1. HfO2 (Pca21), Ti on Hf's site, charge -1, spin 1/2, about C1 symmetry, nucleus: O with 1 Ti at 2.03 Å and 2 Hf at 2.10 Å, 2.03 Å from the atom with the most spin: HSE (remark: the electron may be partly the host's own) ¹⁷O HFC principal value Aii (lowest in magnitude) 0.16 MHz, ¹⁷O A-tensor eigenvalue of intermediate magnitude 5.15 MHz, principal component of A(¹⁷O) with the largest absolute value 5.78 MHz, core contribution to the ¹⁷O Fermi contact term -0.15 MHz